First-principles data

Within RPBE, interstitial He at the prismatic ⟨a⟩ edge dislocation in cobalt [P6_3/mmc, No. 194] (b = 1/3⟨11-20⟩, ξ ∥ [0001], gliding on (1-100), periodic images of the defect 8.2 Å apart along the line) (remark: an electronic state is unsure) is found to have a Löwdin charge on He at the dislocation core of 0.05 e.